Compound, Case, Functional, Remark, ¹⁷O quadrupole coupling constant (C_Q) [MHz]
amorphous In-Ga oxide (In:Ga = 1:5), "O atom (bonded to 1 In and 2 Ga; 3.04 Å from the defect) at an O vacancy (charge 0; the missing O was bonded to 1 In and 2 Ga; nearest metals Ga at 1.4 Å, In at 1.7 Å, Ga at 2.6 Å, Ga at 3.5 Å and Ga at 3.5 Å)", HSE06 on r²SCAN geometries, such values missed their lab check; a learned potential made the glass; includes a lasting rearrangement of the glass, 4.78
amorphous In-Ga oxide (In:Ga = 1:2), "O atom (bonded to 3 In and 2 Ga; to 2 In and 2 Ga without the defect; 3.90 Å from the defect) at an O vacancy (charge +2; the missing O was bonded to 1 In and 2 Ga; nearest metals Ga at 2.1 Å, Ga at 2.2 Å, In at 2.9 Å, In at 3.3 Å and Ga at 3.4 Å)", LAK on r²SCAN geometries, such values missed their lab check; a learned potential made the glass, 2.00
amorphous In-Zn oxide (In:Zn = 1:3), "O atom (bonded to 1 In and 3 Zn; 2.75 Å from the defect) at interstitial H (charge +1; as a hydroxyl; nearest metals Zn at 2.4 Å, In at 2.5 Å, Zn at 2.5 Å, In at 2.6 Å and Zn at 3.0 Å)", LAK on r²SCAN geometries, such values missed their lab check; a learned potential made the glass, -2.50
a-InGaZnO (In:Ga:Zn = 2:1:3), "O atom (bonded to 1 In and 3 Zn; 2.87 Å from the defect) at an O vacancy holding two H (charge 0; as two H on metals; the missing O was bonded to 4 In; nearest metals In at 2.2 Å, In at 2.3 Å, In at 2.4 Å, In at 2.8 Å and Zn at 3.0 Å)", LAK on r²SCAN geometries, such values missed their lab check; a learned potential made the glass, -2.54